Computed values

r2SCAN run on K2CeAg2S4 (C2/m, #12), -4.5% axial strain in the [001] direction finished: longest distance from Ce to its first shell of neighbours = 2.776 Å, mean transverse strain = 1.152 %